compound & symmetry & system & theory & result \\
\hline
BaTiAsPO8 & P3 & - & HSE06+BSE & binding energy of the first direct exciton 1.188 eV; energy of the first bright exciton 3.880 eV; optical absorption threshold at 10 per micron 3.810 eV; reflectance (589 nm) 11.70 %; n at 589 nm 2.040 \\
ordered Hg0.5Zn0.5S0.5Te0.25Se0.25 & #8 & - & vdW-DF-C09 & average volume per atom 26 Å³ per atom \\
WRh2Cu & - & (100) film, about 8 Å thick ({110} on the underlying tetragonal axes), with Co for the outermost Cu & hybrid DFT (HSE06) & density of electronic states g(E) within roughly 0.2 eV on either side of the Fermi level 0.372 states/eV per atom; spin polarization P close to the Fermi level 3.99 %; largest on-site spin moment 2.474 μ_B \\
Ca2MnI6 & P-31m & - & hybrid DFT (HSE06) & net magnetization 0.6 μB per atom \\